r²SCAN with spin–orbit coupling gives NbFeP2 in Pnma a Nb orbital moment for magnetization along the b axis of -0.005 Bohr magnetons, a Fe orbital moment for magnetization along the b axis of 0.056 Bohr magnetons, a local orbital moment on Nb for spin quantisation along the c axis of -0.007 Bohr magnetons and a local orbital moment on Fe for spin quantisation along the c axis of 0.046 Bohr magnetons. r²SCAN with spin–orbit coupling gives CrLaAsO in No. 129 an orbital contribution to the Cr magnetic moment with spins oriented along the a axis of -0.010 Bohr magnetons. r²SCAN with spin–orbit coupling gives GdTaO4 (gadolinium orthotantalate) in No. 13 a Gd orbital moment for magnetization along the b axis of 0.015 Bohr magnetons and a μ_orb of Gd (spins ∥ [1 0 0.07]) of 0.014 Bohr magnetons. r²SCAN with spin–orbit coupling gives Rh6MnSc5 in No. 71 an orbital contribution to the Mn magnetic moment with spins oriented along the a axis of 0.012 Bohr magnetons and a local orbital moment on Mn for spin quantisation along the c axis of 0.013 Bohr magnetons.